DFT results

When the (001) surface of CeRuSn intermetallic [C2/m] (slab thickness = 4.8 Å) is calculated with r2SCAN, the surface energy is 1.17 J/m^2. We ran HSE06 on the (010) surface of lead tin sulfide Pb₃SnS₄ [C2/m] (slab thickness = 8.3 Å) and found that its valence band maximum below the vacuum level is 4.84 eV. When Pd6Al [R-3] is calculated with EAM (force field), the VRH shear modulus G is 44.19 GPa, the Hill-averaged Young's modulus is 121.7 GPa, the elastic stiffness c11 is 237.2 GPa, the elastic stiffness c12 is 136.0 GPa, the elastic stiffness c13 is 123.0 GPa and the elastic stiffness c33 is 245.2 GPa. We ran r2SCAN+SOC on the (110) surface of CuBiSF₂ [Cmcm] (slab thickness = 11.0 Å) (remark: doubtful: it includes the strain energy of another functional's geometry) and found that its surface energy is 0.27 J/m^2. We ran DD-RSH-CAM on a Ni atom occupying an Al lattice site (Ni_Al) in tialite (Al₂TiO₅) (25% Ni-doped) and found that its calculated widest DOS gap near the Fermi level EF is 2.343 eV, its calculated energy of the lowest unoccupied state relative to the highest occupied state is 2.343 eV, its total magnetization of the cell is 1 μB and its maximum spin magnetic moment on a single atom is 1.295 μB. When a Pb atom occupying a Mg lattice site (Pb_Mg) in magnesium arsenide Mg₄As₃ [I4̄3d] (substitution level 1/16) is calculated with PET-OMat-S (machine-learned potential), the energy of substitution is 1.50 eV. We ran r2SCAN on Zn substituting for Mg in Sr2Mg2SiGe [P4mm] (1 in 8) and found that its lattice parameter along the a axis is 4.521 Å, its length of lattice vector c is 7.523 Å, its average distance from the impurity site to the 4 nearest atoms is 2.756 Å and its relative change in volume per atom is -1.408 %. When a B atom occupying a P lattice site (B_P) in scandium zirconium phosphide ScZr₂P [Cmcm] (substitution level 1/6) is calculated with r2SCAN, the DOS near EF (about ±0.4 eV) is 0.799 states/eV per atom. We ran PBEsol on Au substituting for Sn in Cu2ZnSnS4 [I-4] (1 in 4) (remark: doubtful) and found that its energy of substitution is 1.83 eV. We ran HSE06 on Co substituting for Zn in Ni6Zn2N [P4/mmm] (1 in 8) and found that its total magnetization of the cell is 10.66 μB and its maximum spin magnetic moment on a single atom is 2.353 μB. When TiW intermetallic [Cmme] is calculated with r2SCAN, the mean atomic volume is 16.4 Å³ per atom. We ran HSEsol on a Pt atom occupying a Mo lattice site (Pt_Mo) (10-fold site) in MoAl₄ intermetallic [Cm] (substitution level 1/6) and found that its DOS near EF (about ±0.4 eV) is 0.216 states/eV per atom. When La₄N₂O [R3̄m] is calculated with MACE-MPA-0 (machine-learned potential), the minimum optical phonon frequency ω_min at the Γ point (imaginary modes negative) is 40.56 cm-1. When the (010) surface of Cu₂ZnSiO₄ [C2/m] (slab thickness = 4.2 Å) is calculated with HSE06, the surface energy is 0.90 J/m^2. When the (110) surface of Na₃BrI₂ [I4/mmm] (slab thickness = 9.4 Å) is calculated with BLYP, the calculated E_gap is 3.84 eV. We ran r2SCAN on the (112̄0) surface of Ca₂Cu₂AsSb [P6̄m2] (slab thickness = 4.3 Å) and found that its EA is 2.95 eV. When the (110) surface of Fe₂Pd₈Au intermetallic [C2/m] (slab thickness = 11.2 Å) is calculated with PBEsol, the magnetic moment per atom is 0.82 Bohr magnetons per atom. When Mg₃Au₂Ag₂ intermetallic [R3̄m] is calculated with PET-MAD-S 1.6 (machine-learned potential), the mean atomic volume is 17.7 Å³ per atom. We ran LDA on the (110) surface of tin telluride Sn₅Te₆ [C2/m] (slab thickness = 18.6 Å) and found that its DOS near EF (about ±0.2 eV) is 0.569 states/eV per atom. When YLuNi₂In₄ intermetallic [Amm2] is calculated with MACE-MPA-0 (machine-learned potential), the bulk modulus K is 75 GPa. We ran r2SCAN+rVV10 on Hf₂PtS₃Se₃ [Cm] and found that its calculated direct gap Eg,dir is 1.207 eV. When IrNiGe2 [Pmc21] is calculated with TM, the DOS near EF (about ±0.4 eV) is 0.322 states/eV per atom. We ran OFR2 on an In atom occupying a Mg lattice site (In_Mg) in MgAg₄Al₂ intermetallic [R3̄m] (substitution level 1/4) and found that its DOS near EF (about ±0.4 eV) is 0.303 states/eV per atom. When a neutral Mo-on-Cu antisite defect (Mo_Cu) (next to 9 Al and 3 Mo) in NbMoCu₂Al₈ intermetallic [P312] (36-atom supercell, elemental reference states) is calculated with PET-MAD-S 1.6 (machine-learned potential), the defect formation energy is -1.00 eV.